Calculated properties

| Compound | Case | Method | Remark | Result |
|---|---|---|---|---|
| SiO2 on Si3N4 | N atom (bonded to 2 Si at 1.66 to 1.70 Å and 1 As at 2.04 Å; bonded to the added As; 1.8 Å into the amorphous Si3N4 from the interface) at a Si dangling bond (backed by two N and one O) with As in place of the Si (charge 0; 0.4 Å into the amorphous Si3N4 from the interface) in a stack | HSE06 ΔSCF | atoms' shifts narrowly missed their lab check; one small model of the interface | core-level N 1s binding-energy shift (relative to the same atom without the defect) -0.31 eV |
| bare Rh(111) | N atom (bonded to 2 H and C, and to Rh of the surface) of intact adsorbed tBuNH2, coverage 1.01 per nm² | RPBE ΔSCF on r2SCAN+rVV10 geometries | not checked against measurements | core-level N 1s binding-energy shift (relative to N bonded to 2 H and C in gaseous tBuNH2, after adding the adsorbate-free surface's work function) 0.04 eV |
| GaN capped with Si<sub>3</sub>N<sub>4</sub> on its polar surfaces | N atom (bonded to 4 Si at 1.86 to 1.95 Å; 3.2 Å from the defect's centre; 3.8 Å into the amorphous Si3N4 from the interface at the Ga face (0001) of GaN) at an N vacancy (charge +1; 5.3 Å into the amorphous Si3N4 from the interface at the N face (000-1) of GaN) in a stack | r2SCAN ΔSCF on HSE06 geometries | atoms' shifts narrowly missed their lab check; one small model of the interface; includes a wider rearrangement of the stack; atoms move off their sites; a bond of the stack has broken | core-level N 1s binding-energy shift (relative to the same atom without the defect) 1.67 eV |
| wurtzite GaN | Ga vacancy adjacent to a P-for-N substitution, charge -3, atom: N with 3 Ga at 1.84 to 1.85 Å, 2.2 Å from the defect | PBEsol ΔSCF on r2SCAN geometries | such values missed their lab check | core-level N 1s binding-energy shift (relative to the perfect crystal) -2.47 eV |